* parsonsite (Pb2UO2(PO4)2): HISS calculated Eg (HISS) 4.49 eV, calculated HISS minimum direct gap minus fundamental gap 0.00 eV
* Mg1 S3 Zn2 (space group Imm2, no. 44): HISS calculated Eg (HISS) 4.29 eV, calculated HISS minimum direct gap minus fundamental gap 0.00 eV